Computed values

Formula; Space group; Theory; Density of states N(E) averaged over approximately E_F ± 0.4 eV [states/eV per atom]; Spin polarization near E_F [%]; Largest local spin magnetic moment μ_spin [μ_B]
Sr2IrGaO6; C2/m; GGA-PBEsol; 0.474; -23.95; 0.718